Calculated properties

We ran DFT (PBEsol) on VAg₂NaS₃Se [Cm, No. 8] (remark: doubtful) and found that its harmonic mean of the directional hole effective masses is 0.699 m_e.
When KAgCdS2 [P2/c] is calculated with OFR2, the harmonic mean of the directional hole effective masses is 1.060 m_e.
When hexagonal Ge₂Bi₂Te₅ [P-3m1, No. 164] is calculated with DFT-LDA, the harmonic mean of the directional hole effective masses is 0.047 m_e.
When Cs₂SiH₆ [Fm-3m, No. 225] (uniaxial [001] strain of +1%) is calculated with DFT-LDA (remark: doubtful), the harmonic mean of the directional hole effective masses is 1.486 m_e.
When AuAgSr₄O₆ [Cmcm, No. 63] (at 20 gigapascals) is calculated with r2SCAN meta-GGA, the harmonic mean of the directional hole effective masses is 0.656 m_e.
When Pb₅MgSe₂Te₄ [P3m1, No. 156] is calculated with rev-vdW-DF2, the harmonic mean of the directional hole effective masses is 0.219 m_e.
When C₂H₆O₆ [P2₁/c, No. 14] (at 1.5 gigapascals) is calculated with r2SCAN+D3(BJ) (remark: doubtful), the harmonic mean of the directional hole effective masses is 1.571 m_e.
When C10H10Ru [Pnma] (+1.5% shear strain between [100] and [001]) is calculated with rVV10, the harmonic mean of the directional hole effective masses is 4.319 m_e, the total energy per atom referenced to zero strain is 0.064 meV per atom and the shearing stress (τ) is 0.160 GPa.
We ran DFT (PBEsol) on MgNa₄Si₂Se₆ [C2, No. 5] (uniaxial [100] strain of -1%) (remark: doubtful) and found that its harmonic mean of the directional hole effective masses is 1.177 m_e.
When Pb₂STe [R3m, No. 160] ((0001)-plane biaxial strain: +0.5%) is calculated with DFT (PBEsol) (remark: doubtful), the harmonic mean of the directional hole effective masses is 0.115 m_e.
We ran GAM on chalcopyrite ZGP [I-42d, No. 122] ((110)-plane biaxial strain: -1%) and found that its harmonic mean of the directional hole effective masses is 0.266 m_e, its total energy per atom referenced to zero strain is 2.398 meV per atom and its mean in-plane stress σ_∥ (positive = tensile) is -1.778 GPa. In the lab, unstrained ZnGeP2 (chalcopyrite, I-42d) shows a hole mass of 0.5 m_e.
When Sr₂Se₃ [P-1, No. 2] is calculated with HISS (remark: doubtful), the harmonic mean of the directional hole effective masses is 0.778 m_e.